DFT results

pyrochlore Y2Ti2O7 in Fd-3m; r2SCANh; calculated smallest valence-to-conduction band separation at the same k-point: 4.22 eV